DFT results

crystal & theory & result \\
\hline
the gas-phase silylation MoCl4 + SiH4 → Mo(SiH3)Cl3 + HCl & ωB97X-D3(BJ) & Mo-Si distance (new bond in the first product) 2.46 Å; Mo-Si Mayer bond order (new bond in the first product) 1.04; Hirshfeld charge on the Mo in the first product 0.49 e; H-Cl distance (new bond in the second product) 1.28 Å; H-Cl Mayer bond order (new bond in the second product) 0.99 \\
gas-phase silylation reaction MoOCl$_4$ + Si$_2$H$_6$ → MoO(SiH$_3$)Cl$_3$ + SiH$_3$Cl & ωB97X-D3(BJ) & Mo-Si distance (new bond in the first product) 2.56 Å; Mo-Si Mayer bond order (new bond in the first product) 0.85; Hirshfeld charge on the Mo in the first product 0.70 e; Si-Cl distance (new bond in the second product) 2.05 Å; Si-Cl Mayer bond order (new bond in the second product) 1.13; Hirshfeld charge on the Si in the second product 0.34 e \\